DFT results

Experimentally, BaF2 (Fm-3m) has a formation enthalpy of -1207.1 kJ/mol, or -4.1703 eV/atom (298 K).
Q: What does DFT (PBEsol) give for frankdicksonite (barium fluoride)?
A: The formation enthalpy is -3.91 eV atom⁻¹.

Task: estimate the rVV10 result for Cd4P2I3 [Pbca].
Answer: formation enthalpy -0.34 eV atom⁻¹

When RbCl (Fm-3m) is measured, the formation enthalpy is -435.4 kJ/mol (298 K).
Task: estimate the rVV10 result for rock salt rubidium chloride.
Answer: formation enthalpy -2.14 eV atom⁻¹

Measurements on Na2O2 (P-62m) find a formation enthalpy of -504.6 kJ/mol (298 K).
Task: estimate the vdW-DF2 result for sodium peroxide [P-62m, No. 189].
Answer: formation enthalpy -1.38 eV atom⁻¹

In experiments on Na3AlF6 (P21/c), the formation enthalpy is -3283 kJ/mol (cryolite, 298.15 K).
Task: estimate the vdW-DF3-opt2 result for Na3AlF6 [P21/c].
Answer: formation enthalpy -3.28 eV atom⁻¹

Task: estimate the HSE06+D3 result for Tl3TaS4 [I-43m, No. 217].
Answer: formation enthalpy -0.70 eV atom⁻¹

When CoS2 (Pa-3) is measured, the formation enthalpy is -0.4844 eV/atom (cattierite, 298 K).
Task: estimate the DFT (PBE) result for CoS2 [Pa-3].
Answer: formation enthalpy -0.36 eV atom⁻¹

Task: estimate the BEEF-vdW result for Heusler Ni2VSn.
Answer: formation enthalpy -0.11 eV atom⁻¹

As measured, BaZrO3 (Pm-3m) has a formation enthalpy of -1769 kJ/mol (cubic, 298 K).
Task: estimate the optB88-vdW result for cubic barium zirconate [Pm-3m, No. 221].
Answer: formation enthalpy -3.62 eV atom⁻¹

Task: estimate the r²SCAN+rVV10 result for chalcopyrite LiGaTe2 [I-42d].
Answer: formation enthalpy -0.72 eV atom⁻¹

Q: What does r²SCAN+rVV10, corrected for spin-orbit coupling give for trirutile magnesium tantalate?
A: The formation enthalpy is -3.17 eV atom⁻¹.

Measurements on Sm2O3 (C2/m) find a formation enthalpy of -433.9 kcal/mol (monoclinic, 298.15 K).
Q: What does rev-vdW-DF2 give for samarium oxide [C2/m, No. 12]?
A: The formation enthalpy is -3.59 eV atom⁻¹.

Q: What does revTPSS give for holmium cobaltite [Pnma, No. 62]?
A: The formation enthalpy is -2.39 eV atom⁻¹.

Q: What does PBE+D3 give for Rb2Cu2TiS4 [P42/mcm]?
A: The formation enthalpy is -1.08 eV atom⁻¹.

Task: estimate the RPBE result for BaYb2CuO5 [Pnma, No. 62].
Answer: formation enthalpy -2.16 eV atom⁻¹

Experiment gives CsNO3 (P31) a formation enthalpy of -494 kJ/mol, or -1.02 eV/atom (298 K).
Task: estimate the DFT (r2SCAN) result for phase II cesium nitrate.
Answer: formation enthalpy -1.07 eV atom⁻¹